Calculated properties

1. HgGeSe (space group C2/m): r²SCAN + SOC (remark: The undoped crystal's own electrons and holes change the coefficient by 10 μV/K or more up to 10²⁰ per cm³ at 300 K, up to 10²⁰ at 600 K and up to 10²⁰ at 900 K, and the second set's often at heavier doping and lower temperature too. Those values, of which some even have their sign reversed, hang on the overlap, and on giving electrons and holes the same relaxation time. r2SCAN can close a real gap. HSE06 gives these bands no gap) smallest eigenvalue of the σ/τ tensor at zero doping and 300 K 22 ×10¹⁸ per Ω m s, smallest eigenvalue of the σ/τ tensor at zero doping and 600 K 24 ×10¹⁸ per Ω m s, smallest eigenvalue of the σ/τ tensor at zero doping and 900 K 27 ×10¹⁸ per Ω m s